First-principles data

Formula  Symmetry  System  Theory  Remark  Result
clean C54 TiSi₂(001) surface  -  C atom (bonded to H, 2 C and Co; one of 5 alike) of intact adsorbed CoCp(CO)2, θ = 0.64 nm⁻²  r²SCAN+rVV10  the thin slab distorts; the surface is metastable, as it has a lower form; at best metastable, as a reacted form is lower; a bond of the surface opens  bond length C-H 1.08 Å; shortest bond length C-C 1.42 Å; longest bond length C-C 1.43 Å; bond length C-Co 2.09 Å; height above the adsorbate-free surface's top heavy atom 3.1 Å
Si0.5Ge0.5(100)-(2×1), with one H on each dimer atom versus amorphous HfO2 with 6.7 OH per nm²  -  initial uptake of tetrakis(dimethylamido)hafnium after the inhibitor (dimethylamino)trimethylsilane (100 Pa; a layer with a one-molecule gap in each cell wherever it stays), precursor at 10 Pa  transition-state theory on r²SCAN+rVV10 (no better than guessing on published processes)  this method missed its lab check on sticking probabilities; first steps on ideal surfaces, not a film's selectivity; one patch of a glass that a learned potential made; this approach missed its lab check on selectivity; uptake on H-terminated SiGe may be too low; uptake on HfO2 is rough  log10 of the uptake rate on H-terminated SiGe over that on HfO2 (150 °C) -2.8; log10 of the uptake rate on H-terminated SiGe over that on HfO2 (250 °C) -3.5
gaseous BBr3(OMe2)  -  name: tribromo(dimethyl ether)boron  r²SCAN-D4//ωB97X-D3(BJ)  not checked against measurements  vertical ionization energy 8.94 eV; adiabatic ionization energy 8.83 eV; adiabatic electron affinity (the anion is in loosely held pieces) 2.24 eV; anion vertical detachment energy (the anion is in loosely held pieces) 4.60 eV
silicon carbide (SiC)  P6₃mc, hexagonal  (011̄2) surface plane, polytype 4H, slab thickness 16.5 Å, relaxed with 1×1 periodicity, one plane's atoms split between the two cleavage faces, both C-terminated, Si at a depth of 0.71 Å from the outermost atom of one face  r²SCAN  may depend on the slab's thickness  outward displacement from the bulk site -0.05 Å; lateral displacement from the bulk site 0.19 Å; Bader charge 2.71 e; shortest Si-C distance 1.859 Å; atomic magnetic moment 0.00 μB
dissociation of Mo(C₆H₆)₂* into Mo(C₆H₆)* and C₆H₆* on the Mo(110) surface precovered with C₆H₆ at 1.7 nm⁻²  -  A = 1.75 nm²  r²SCAN+rVV10//rev-vdW-DF2  the same calculation in rev-vdW-DF2 missed its lab check on clean surfaces' barriers; the clean surface's value is doubtful; DFT didn't follow the whole path; it binds differently on the clean surface  energy of the transition state less that on the clean surface, both relative to the gas -0.21 eV
amorphous SiO2 with 4.1 OH per nm²  -  F atom (bonded to Hf; one of 4 alike) of intact adsorbed HfF4, coverage 0.69 per nm²  PBEsol ΔSCF on r²SCAN+rVV10 geometries  not checked against measurements; one small patch, and a learned potential made the glass; the surface is metastable, as it has a lower form  core-level F 1s binding-energy shift (relative to F bonded to Hf in gaseous HfF4) -2.06 eV
otherwise H-covered Si(001)-2×1 with unrebonded SB steps  -  reaction SiH3Cl(g) → SiH2Cl* + H* (dissociative adsorption) at two neighbouring atoms of a step's edge (bare Si and bare Si), 4.73 nm² cell  r²SCAN+rVV10  -  zero-point correction to the adsorption energy before reaction 0.02 eV; zero-point correction to the reaction energy (from the separated reactants to the product) 0.04 eV
low-density amorphous InGaZnO₄ (5.53 g/cm³)  -  O atom (bonded to 1 In and 2 Ga at 1.84 to 2.17 Å), melt-quench model no. 1, without defects  r²SCAN with semicore states  such values missed their lab check; a learned potential made the glass  quadrupole coupling C_Q of ¹⁷O 4.45 MHz
(100) slab in vacuum with 4 cation layers cleaved from bulk rock-salt AlN (space group Fm-3m)  -  pristine surface  PBEsol on r²SCAN+rVV10 geometries  not checked against measurements  surface energy (mean of both faces) 1.51 J/m2; energy relative to the bulk wurtzite (P63mc) phase 590.6 meV per cation; energy of the crystal that it was cut from relative to the bulk wurtzite (P63mc) phase 207.2 meV per cation; magnitude of the difference between its faces' vacuum levels 0.00 eV
bare Ru(0001)  -  reaction Ru(tmm)(CO)3 → C7H5O3Ru* + H* (by C-H scission; Ru(tmm)(CO)3 = tricarbonyl(trimethylenemethane)ruthenium) at a full inhibitor layer of butanal (bound by butanal → C4H7O* + ½ H2; 3.8 per nm²), 1.57 nm² cell  optB88-vdW//r²SCAN+rVV10  not checked against measurements; the inhibitors move aside, over an unknown barrier  transition-state energy (relative to the separated reactants) 0.39 eV; activation barrier (from the adsorbed state) 1.12 eV; shift of the transition-state energy by the inhibitor (inhibited less uninhibited surface, each at its best site) 3.11 eV; reaction energy (from the separated reactants to the adsorbed products) -0.23 eV
sandwich of non-crystalline HfO₂ between TiN(001) slabs (oxygen content raised by 5.2 atoms per nm²)  -  Al on N's site (0.7 Å outside the electrode's outer plane; nearest its centre are Al at 0.0 Å, O at 1.7 Å and O at 1.8 Å) in a stack  PBEsol on r²SCAN geometries  atoms' shifts narrowly missed their lab check; one small model of the interface; the stack has a lower, rebuilt form; includes a wider rearrangement of the stack; atoms move off their sites  initial-state Hf 4f binding-energy shift caused by the defect (one atom 3.5 Å from the defect's centre) -0.02 eV; initial-state Ti 2p binding-energy shift caused by the defect (one atom 3.5 Å from the defect's centre) -0.23 eV; initial-state Ti 2p binding-energy shift caused by the defect (one atom 3.6 Å from the defect's centre, the lower in value of 2 sorts there) -0.14 eV; initial-state Ti 2p binding-energy shift caused by the defect (one atom 3.6 Å from the defect's centre, the higher in value of 2 sorts there) -0.05 eV
amorphous Ga-Zn oxide (Ga:Zn = 1:1)  -  Zn atom (neighbours O at 1.95, 1.99 and 2.05 Å; nearest metal Ga at 2.67 Å; 1.63 Å from the defect) with the most spin in its sphere at an O vacancy (charge +1; the missing O was bonded to 1 Ga and 2 Zn; nearest metals Ga at 1.6 Å, Zn at 1.6 Å, Zn at 2.5 Å, Ga at 3.3 Å and Ga at 3.3 Å)  LAK on r²SCAN geometries  a learned potential made the glass; this form is never the stable one in HSE06  net s spin on the atom (in its PAW sphere) 0.087 electrons; net p spin on the atom (in its PAW sphere) 0.070 electrons; net d spin on the atom (in its PAW sphere) -0.001 electrons
GaN/SiO₂ heterostructure formed on the polar surfaces of GaN  -  Ga atom (bonded to 3 N at 1.97 to 2.12 Å and 1 Ga at 2.63 Å; 1.8 Å from the defect's centre; 6.2 Å into the GaN from the interface at the Ga face (0001) of GaN) at an N vacancy (charge -1; 5.9 Å into the GaN from the interface at the N face (000-1) of GaN) in a stack  HSE06 ΔSCF  atoms' shifts narrowly missed their lab check; one small model of the interface  core-level Ga 2p binding-energy shift (relative to the mean line inside the GaN without the defect) -0.75 eV
reactant complex of the gas-phase abstraction Ni(dmap)2 + OH → Ni(CH3N(CH3)CH2CH(CH2)O)(dmap) + H2O  -  doublet; dmap: 1-dimethylamino-2-propoxide  PBE0-D3(BJ)//ωB97X-D3(BJ)  not checked against measurements  enthalpy at 298 K relative to the separated reactants -140.5 kJ/mol
cobalt disilicide (CoSi₂)  Fm3̄m, cubic  Mn_Co  r²SCAN  -  Bader charge of Mn -0.26 e; magnetic moment of Mn 1.86 μB; relaxation volume 4.7 Å³; shortest Mn-Si distance 2.37 Å
amorphous In-Ga-Zn oxide (In:Ga:Zn = 2:1:1)  -  In atom (bonded to 4 O and 1 H; to 5 O without the defect; 2.07 Å from the defect) at an O vacancy holding one H (charge -1; as H on metal; the missing O was bonded to 3 In and 1 Ga; nearest metals In at 1.8 Å, In at 2.4 Å, Ga at 2.6 Å, In at 3.5 Å and In at 3.6 Å)  r²SCAN  such values missed their lab check, which had only other elements; a learned potential made the glass; it may ionize in a larger cell; metals trap two of the electrons, and in HSE06 such forms are almost never as stable as charge +1; includes a lasting rearrangement of the glass; the sign means little, as η is near 1  quadrupole coupling C_Q of ¹¹⁵In -309 MHz; field-gradient asymmetry η 0.91
aqueous cleavage of the Si-O bond of SiH2(OH)-OSiH3 (a cluster model of hydrogen silsesquioxane) by acid hydrolysis with H3O⁺  -  3 extra explicit H2O, [etchant] = 1 M, associative pathway  ωB97M-V/C-PCM//B3LYP-D4  this method missed its lab check; probably too high, as the hydronium must stay beside the bond  Gibbs energy barrier at 25 °C (largest rise from the reactants or any minimum reached first) 77.6 kJ/mol; log10 of the Eyring rate per bond in s⁻¹ (25 °C, 1 mol/L of etchant) -0.8
gaseous SOF2  -  name: thionyl fluoride  ωB97M-V without VV10//ωB97X-D3(BJ)  -  dipole moment 1.74 D
reaction cyclo[C(CH3)(NCH3)N(CH3)Si]* → SiN(C(CH3)(NCH3))(CH3)* on Ir(111)  -  -  r²SCAN+rVV10//rev-vdW-DF2  not checked against measurements  reaction energy (each species adsorbed separately) -0.17 eV
Y₅Si₃  P6₃/mcm, hexagonal  DFT-r2SCAN optimised crystal structure  r²SCAN + spin-orbit coupling + Boltzmann transport with a constant mean free path  the same calculation in r2SCAN missed its lab check  ordinary weak-field Hall coefficient at 295 K (negative if electron-like) (field along a) -9.61 ×10⁻¹⁰ m³/C; ordinary weak-field Hall coefficient at 295 K (negative if electron-like) (field along c) -32.0 ×10⁻¹⁰ m³/C; ordinary weak-field Hall coefficient at 295 K (negative if electron-like) (averaged over directions) -17.1 ×10⁻¹⁰ m³/C
HfSiO4 on Si(001)  -  O atom (bonded to 1 Si at 1.64 Å and 2 Hf at 2.09 to 2.31 Å; 1.0 Å into the amorphous HfSiO4 from the interface) in a stack  PBEsol ΔSCF on HSE06 geometries  atoms' shifts narrowly missed their lab check; one small model of the interface  core-level O 1s binding-energy shift (relative to the mean line inside the amorphous HfSiO4) -0.14 eV; initial-state part of the O 1s shift (relative to the mean line inside the amorphous HfSiO4) 0.46 eV; final-state (screening) part of the O 1s shift (relative to the mean line inside the amorphous HfSiO4) -0.60 eV
indium phosphide (InP)  P6₃mc, hexagonal  twin-like I3 (T2) stacking fault on (0001) planes  HSE06 on r²SCAN geometries  not checked against measurements  fault energy -19.6 mJ/m²
Zr5CdPb3  P63/mcm  r2SCAN structure  PBEsol + Boltzmann transport with a constant mean free path  the same calculation in r2SCAN missed its lab check; so anisotropic that a polycrystal's value can lie far from the mean  apparent carrier density from the size of the mean Hall coefficient at 295 K 2.06 ×10²² cm⁻³; Hall mobility at 295 K per nm of mean free path 1.34 cm²/(V s)
an adlayer of SiCl on Si-terminated PtSi(011) (axes b < a < c)  -  1.58 nm² cell  RPBE//rev-vdW-DF2  not checked against measurements  mean formation energy per adsorbate (0.6 per nm², against SiH4(g), HCl(g) and H2(g)) -0.71 eV; mean formation energy per adsorbate (2.5 per nm², against SiH4(g), HCl(g) and H2(g)) -0.85 eV; mean formation energy per adsorbate (3.8 per nm², against SiH4(g), HCl(g) and H2(g)) -0.77 eV; mean formation energy per adsorbate (6.3 per nm², against SiH4(g), HCl(g) and H2(g)) -0.70 eV; mean formation energy per adsorbate (8.2 per nm², against SiH4(g), HCl(g) and H2(g)) -0.56 eV; mean formation energy per adsorbate (8.9 per nm², against SiH4(g), HCl(g) and H2(g)) -0.49 eV
beta-silicon nitride  -  Ta_Si, spin magnetic moments of 1 and 0 μB in charge states 0 and -1, respectively  r²SCAN  the spin is unsure  mass-weighted displacement ΔQ between the charge states (0/-1) 2.34 amu^½ Å; largest displacement of an atom between the charge states (0/-1) 0.17 Å
NO adlayer on the Al/Rh-terminated RhAl(110) surface  -  A = 1.01 nm²  rev-vdW-DF2  not checked against measurements; at best metastable in rev-vdW-DF2  mean adsorption energy per adsorbate (negative if bound) (15.8 per nm²) -1.10 eV
Zr-doped zinc-blende GaN (12.5% of cation sites) with 4.17% compensating cation vacancies  -  0 GPa, Ga₄₀Zr₆N₄₈ quasirandom supercell, single configuration  LDA  not checked against measurements  lattice constant a 4.501 Å
single Au atom on suspended single-layer 1H-MoSe₂ with one V_Se in the top face  -  -  RPBE on r²SCAN+rVV10 geometries  the same calculation in r2SCAN+rVV10 missed its lab check  binding energy (at its deepest site, against the free atom, positive if bound) 2.05 eV; energy relative to the free atom (at the transition state for passing through) 2.96 eV; energy relative to an adatom on the pristine sheet (at its deepest site) -1.73 eV; energy relative to an adatom on the pristine sheet (at the transition state for passing through) 3.29 eV
H interstitial in 1:1:2 (In:Ga:Zn) amorphous In-Ga-Zn oxide  -  162-atom supercell, sample 5, EF at the CBM, referenced to ½H₂  r²SCAN  a learned potential made the glass; the activation energy is too high, to judge by measurements  lowest formation energy plus long-range migration barrier (charge +1) 0.06 eV
rock-salt titanium nitride  Fm3̄m, cubic  migration of the Zn_Ti–V_Ti pair, path: the lowest for long-range travel  RPBE  a rival form or path lies close; not checked against measurements  lowest principal value of the saddle's elastic dipole less the ground state's orientation average (positive if it expands the crystal) 4.5 eV; middle principal value of the saddle's elastic dipole less the ground state's orientation average (positive if it expands the crystal) 10.1 eV; highest principal value of the saddle's elastic dipole less the ground state's orientation average (positive if it expands the crystal) 21.6 eV
WHOF3 adsorbed on W(110)  -  -  rev-vdW-DF2  some starts fell apart, so it may be short-lived  shortest bond from adsorbate W to surface W 2.60 Å; shortest bond from adsorbate F to surface W 2.25 Å; shortest bond from adsorbate H to surface W 1.87 Å; shortest bond from adsorbate O to surface W 2.13 Å; longest W-F bond length within the adsorbate 1.99 Å; W-H bond length within the adsorbate 1.84 Å
Σ77 (8-23)[11-2] symmetric tilt grain boundary in CsCl-type RuAl  -  -  PBEsol + Landauer transport  the same calculation in r2SCAN missed its lab check on pure metals' clean boundaries  specific resistance 0.805 fΩ m²; mean electron reflection probability 51.8 %; Landauer conductance per area 0.6433 ×10¹⁵ S/m²